Calculated properties

1. Cd5MgSe5Te (Cm, #8): DFT (LDA) hole effective mass (harmonic mean over directions) 0.171 m₀